Calculated properties

Calculations on trigonal ordered GaSe0.875S0.125 [P3m1] with PBE+D3(BJ) yield an a-axis lattice constant of 3.760 Å and a c-axis lattice parameter of 31.62 Å.

With GGA-PBEsol, we obtain for the monoclinic hafnium zirconium molybdenum carbide HfZrMo2C4 (010) surface [C2/m] (7.9 Å thick layer) a surface formation energy of 3.1 J/m².

Calculations on CoSbO4 [I-4m2] with GGA-PBE (remark: doubtful) yield a highest spin magnetic moment among all atomic sites of 0.941 Bohr magnetons.

With GGA-PBEsol, we obtain for the (110) surface of TiVFe2 [P4/mmm] (6.1 Å film) an E_vac − E_F of 4.6 eV.